First-principles data

1. GaZn3Ca (space group I4mm): DFT (r2SCAN) formation energy per atom -0.33 eV per atom
2. CuNi2Fe (space group I4/mmm): DFT (r2SCAN) unscreened intraband plasma energy 6.44 eV, lowest principal unscreened plasma frequency 6.07 eV, lowest bulk plasmon energy 6.44 eV, Q_LSP (−ε′/ε″) at 633 nm 0.25, opaque-surface solar absorptance α_sol 33 %, VLT (10 nm film) 15 %